Q: What does r²SCAN give for intermetallic BaCoSn3 (I4mm, tetragonal)?
A: The total magnetic moment per atom is 0.00 Bohr magnetons per atom.